transition-state theory on r2SCAN+rVV10 (no better than guessing on published processes) gives the initial uptake of bis(acetylacetonato)dicarbonylruthenium with no inhibitor on bare Pt(111) versus amorphous SiO2 with 4.1 OH per nm² (precursor at 10 Pa) (remark: this method missed its lab check on sticking probabilities; first steps on ideal surfaces, not a film's selectivity; one patch of a glass that a learned potential made; the slab has a lower form; this approach missed its lab check on selectivity; uptake on Pt(111) may be too high; uptake on SiO2 is rough) a log10[uptake rate on Pt(111) / uptake rate on SiO2] at 250 °C of 11.9 and a log10[uptake rate on Pt(111) / uptake rate on SiO2] at 350 °C of 10.4.